BaPtF (space group R-3m), at 600 K by DFT-r2SCAN => percentage ratio of third-order to harmonic forces under classical thermal sampling 27, percent of heat-carrying phonon scattering due to four-phonon processes 13, percentage of lattice thermal conductivity from wave-like tunnelling 4
βII-ZnLi2SiO4, at T = 300 K by DFT-r2SCAN => percentage ratio of third-order to harmonic forces under classical thermal sampling 16, percent of heat-carrying phonon scattering due to four-phonon processes 4, percentage of lattice thermal conductivity from wave-like tunnelling 2
manganese ruthenium selenide (MnRuSe2) (space group #115), at T = 300 K by r²SCAN+rVV10 => percentage ratio of third-order to harmonic forces under classical thermal sampling 20, percent of heat-carrying phonon scattering due to four-phonon processes 7, percentage of lattice thermal conductivity from wave-like tunnelling 1
A15 AuV3, at T = 600 K by DFT-r2SCAN => percentage ratio of third-order to harmonic forces under classical thermal sampling 19, percent of heat-carrying phonon scattering due to four-phonon processes 7, percentage of lattice thermal conductivity from wave-like tunnelling 3
magnesium zinc oxide (MgZnO2) (space group #122), at T = 600 K by DFT-r2SCAN => percentage ratio of third-order to harmonic forces under classical thermal sampling 29, percent of heat-carrying phonon scattering due to four-phonon processes 12, percentage of lattice thermal conductivity from wave-like tunnelling 3
sodium holmium sulfide (NaHoS2) (space group #166), at T = 300 K by DFT-r2SCAN => percentage ratio of third-order to harmonic forces under classical thermal sampling 20, percent of heat-carrying phonon scattering due to four-phonon processes 10, percentage of lattice thermal conductivity from wave-like tunnelling 2
MnBiSe2I (space group #12), at T = 300 K by r²SCAN+rVV10 => percentage ratio of third-order to harmonic forces under classical thermal sampling 19, percent of heat-carrying phonon scattering due to four-phonon processes 11, percentage of lattice thermal conductivity from wave-like tunnelling 16
intermetallic ScNbIr2Bi2 (space group #31), at T = 600 K by DFT-r2SCAN => percentage ratio of third-order to harmonic forces under classical thermal sampling 20, percent of heat-carrying phonon scattering due to four-phonon processes 7, percentage of lattice thermal conductivity from wave-like tunnelling 3
rubidium silver oxide (RbAgO) (space group #139), at T = 300 K by DFT-r2SCAN => percentage ratio of third-order to harmonic forces under classical thermal sampling 26, percent of heat-carrying phonon scattering due to four-phonon processes 10, percentage of lattice thermal conductivity from wave-like tunnelling 9
ZnTaNbO6 (space group P21212), at 600 K by DFT-r2SCAN => percentage ratio of third-order to harmonic forces under classical thermal sampling 20, percent of heat-carrying phonon scattering due to four-phonon processes 9, percentage of lattice thermal conductivity from wave-like tunnelling 38
AlMoO9P2 (space group #130), at T = 300 K by r²SCAN+U => percentage ratio of third-order to harmonic forces under classical thermal sampling 13, percent of heat-carrying phonon scattering due to four-phonon processes 36, percentage of lattice thermal conductivity from wave-like tunnelling 35
K4Cu2SbAs (space group Amm2), at 300 K by r²SCAN+rVV10 => percentage ratio of third-order to harmonic forces under classical thermal sampling 26, percent of heat-carrying phonon scattering due to four-phonon processes 9, percentage of lattice thermal conductivity from wave-like tunnelling 12
sodium strontium arsenide (NaSrAs) (space group #189), at T = 600 K by r²SCAN+rVV10 => percentage ratio of third-order to harmonic forces under classical thermal sampling 25, percent of heat-carrying phonon scattering due to four-phonon processes 14, percentage of lattice thermal conductivity from wave-like tunnelling 14
barium hafnium oxide (Ba4HfO6) (space group #167), at T = 600 K by DFT-r2SCAN => percentage ratio of third-order to harmonic forces under classical thermal sampling 23, percent of heat-carrying phonon scattering due to four-phonon processes 16, percentage of lattice thermal conductivity from wave-like tunnelling 36
barium cobalt niobium oxide (Ba4CoNbO8) (space group #65), at T = 300 K by r²SCAN+U => percentage ratio of third-order to harmonic forces under classical thermal sampling 15, percent of heat-carrying phonon scattering due to four-phonon processes 7, percentage of lattice thermal conductivity from wave-like tunnelling 8
Bi3SbTe6 (space group #166), at T = 300 K by r²SCAN+rVV10 => percentage ratio of third-order to harmonic forces under classical thermal sampling 21, percent of heat-carrying phonon scattering due to four-phonon processes 7, percentage of lattice thermal conductivity from wave-like tunnelling 15
copper indium molybdenum oxide (CuInMo2O8) (space group #15), at T = 300 K by DFT-r2SCAN => percentage ratio of third-order to harmonic forces under classical thermal sampling 15, percent of heat-carrying phonon scattering due to four-phonon processes 11, percentage of lattice thermal conductivity from wave-like tunnelling 15
rubidium lanthanum sulfide (RbLaS2) (space group #166), at T = 300 K by r²SCAN+rVV10 => percentage ratio of third-order to harmonic forces under classical thermal sampling 21, percent of heat-carrying phonon scattering due to four-phonon processes 9, percentage of lattice thermal conductivity from wave-like tunnelling 2
Bi6TeO12 (space group #148), at T = 600 K by r²SCAN+rVV10 => percentage ratio of third-order to harmonic forces under classical thermal sampling 23, percent of heat-carrying phonon scattering due to four-phonon processes 17, percentage of lattice thermal conductivity from wave-like tunnelling 37
WSe2 (space group P63mc), at 600 K by r²SCAN+rVV10 => percentage ratio of third-order to harmonic forces under classical thermal sampling 17, percent of heat-carrying phonon scattering due to four-phonon processes 4, percentage of lattice thermal conductivity from wave-like tunnelling 0.00
GaSrBaGeN (space group #11), at T = 600 K by r²SCAN+rVV10 => percentage ratio of third-order to harmonic forces under classical thermal sampling 28, percent of heat-carrying phonon scattering due to four-phonon processes 11, percentage of lattice thermal conductivity from wave-like tunnelling 10
CuBaTe2O7 (space group #40), at T = 600 K by DFT-r2SCAN => percentage ratio of third-order to harmonic forces under classical thermal sampling 21, percent of heat-carrying phonon scattering due to four-phonon processes 14, percentage of lattice thermal conductivity from wave-like tunnelling 22
iron aluminum oxide (FeAl2O4) (space group #141), at T = 300 K by r²SCAN+U => percentage ratio of third-order to harmonic forces under classical thermal sampling 13, percent of heat-carrying phonon scattering due to four-phonon processes 6, percentage of lattice thermal conductivity from wave-like tunnelling 4
strontium lanthanum zirconium oxide (SrLa2ZrO6) (space group #146), at T = 600 K by DFT-r2SCAN => percentage ratio of third-order to harmonic forces under classical thermal sampling 22, percent of heat-carrying phonon scattering due to four-phonon processes 7, percentage of lattice thermal conductivity from wave-like tunnelling 20
silver manganese indium selenide (Ag2MnInSe4) (space group #82), at T = 300 K by r²SCAN+rVV10 => percentage ratio of third-order to harmonic forces under classical thermal sampling 26, percent of heat-carrying phonon scattering due to four-phonon processes 35, percentage of lattice thermal conductivity from wave-like tunnelling 11
delafossite FeCuO2 (space group #166), at T = 300 K by r²SCAN+U => percentage ratio of third-order to harmonic forces under classical thermal sampling 19, percent of heat-carrying phonon scattering due to four-phonon processes 18, percentage of lattice thermal conductivity from wave-like tunnelling 1
cotunnite HfO2 (space group Pnma), at 600 K by DFT-r2SCAN => percentage ratio of third-order to harmonic forces under classical thermal sampling 14, percent of heat-carrying phonon scattering due to four-phonon processes 16, percentage of lattice thermal conductivity from wave-like tunnelling 19
Cs2CoFeS4 (space group Fddd), at 300 K by r²SCAN+rVV10 (remark: These force constants put the top of the spectrum at 387 cm⁻¹, where frozen waves give 444, so the fit is doubtful) => percentage ratio of third-order to harmonic forces under classical thermal sampling 24, percent of heat-carrying phonon scattering due to four-phonon processes 10, percentage of lattice thermal conductivity from wave-like tunnelling 10
strontium magnesium germanide (SrMgGe) (space group #62), at T = 600 K by DFT-r2SCAN => percentage ratio of third-order to harmonic forces under classical thermal sampling 25, percent of heat-carrying phonon scattering due to four-phonon processes 12, percentage of lattice thermal conductivity from wave-like tunnelling 12
spinel Cu2GeO4 (space group #141), at T = 300 K by DFT-r2SCAN => percentage ratio of third-order to harmonic forces under classical thermal sampling 18, percent of heat-carrying phonon scattering due to four-phonon processes 9, percentage of lattice thermal conductivity from wave-like tunnelling 2
VCoSi (space group F-43m), at 300 K by DFT-r2SCAN => percentage ratio of third-order to harmonic forces under classical thermal sampling 11, percent of heat-carrying phonon scattering due to four-phonon processes 5, percentage of lattice thermal conductivity from wave-like tunnelling 0.00
MoW3Te2Se6 (space group #187), at T = 300 K by r²SCAN+rVV10 => percentage ratio of third-order to harmonic forces under classical thermal sampling 12, percent of heat-carrying phonon scattering due to four-phonon processes 2, percentage of lattice thermal conductivity from wave-like tunnelling 0.00